Computed values

formula, space group, method, volume [Å³ per atom]
GeSiO₄, P6₃, MACE-MPA-0 (machine-learned potential), 17.2